Calculated properties

At the PET-OMat-S (machine-learned potential) level, trigonal Pt3MoSi5 in P3m1 shows a V/N of 16.6 Å^3/atom. At the SevenNet-0+D3(BJ) (machine-learned potential) level, tetragonal ZnAg2Ba2O2S2 in I4/mmm shows a V/N of 18.6 Å^3/atom. At the r2SCAN+D3(BJ) level, monoclinic InTlCl6 in C2 shows a V/N of 27.2 Å^3/atom. According to GGA-PBEsol, NaAuC2 in P4/mmm (+2% biaxial strain in the (001) plane) has a V/N of 18.7 Å^3/atom. According to SevenNet-0 (machine-learned potential), tetragonal Fe2SrSe4 in I4/m has a V/N of 23.7 Å^3/atom. According to r²SCAN, rhombohedral CoFeF6 in R-3 has a V/N of 12.5 Å^3/atom. According to PBEsol0, monoclinic HgSn2Pb3S6 in C2/m has a V/N of 24.5 Å^3/atom. According to GGA-PBEsol, tetragonal Ti4NO in I41md has a V/N of 12.0 Å^3/atom. At the MACE-MPA-0 (machine-learned potential) level, trigonal In2Ti6O in P-3m1 (started as C2/m) shows a V/N of 16.4 Å^3/atom. At the HSE06 level, scheelite WSrO4 in I41/a (+3% uniaxial strain along [110]) shows a V/N of 15.1 Å^3/atom. According to r²SCAN, In3Ga5As7Sb in Pm has a V/N of 25.7 Å^3/atom. According to MACE-MPA-0+D3(BJ) (machine-learned potential), trigonal AlGaScN3 in P3m1 has a V/N of 9.7 Å^3/atom.